Calculated properties

* Co2PaUO8 [I-4m2]: r2SCAN+U NN Co–O separation 1.84 angstrom, NN U–O separation 2.06 angstrom, NN Pa–O separation 2.15 angstrom
* PtY4S3 [Cmmm]: r2SCAN meta-GGA elastic constant C11 138 GPa, elastic constant C12 43.0 GPa, elastic constant C13 76.6 GPa, elastic constant C22 167 GPa, elastic constant C23 33.0 GPa, elastic constant C33 151 GPa
* hcp Kr [P63/mmc]: r2SCAN+rVV10 electron effective mass for density of states calculations 0.45 m₀, effective conduction band density of states (300 K) 7.6e+18 cm⁻³, energy separation to the next conduction band 2.28 eV, hole effective mass mh* 5.1 m₀, hole DOS effective mass 10 m₀, NV (300 K) 8e+20 cm⁻³
* AuNbTiHf [P4mm]: r2SCAN meta-GGA Au 5d PDOS per atom integrated over occupied states 9.5, centre of gravity of the occupied Au 5d states with respect to the Fermi energy -5.45 eV
* Au5Si [P1]: r2SCAN meta-GGA reflectance at 450 nm 56 %, reflectance at 550 nm 64 %, reflectance at 633 nm 65 %, reflectance at 650 nm 65 %
* Ga5Rh6V [Cmmm]: r2SCAN meta-GGA magnetic moment 0.00 Bohr magnetons per atom
* HfUAcO6 [P-31c]: HSE06 hybrid DFT maximum absolute local magnetic moment on U (atomic-sphere integration) 0.88 Bohr magnetons
* CdRbCl3 [Pnma]: r2SCAN+rVV10 mean atoms-in-molecules (AIM) basin volume for Rb 26.1 Å³, mean atoms-in-molecules (AIM) basin volume for Cd 16.1 Å³, mean atoms-in-molecules (AIM) basin volume for Cl 30.2 Å³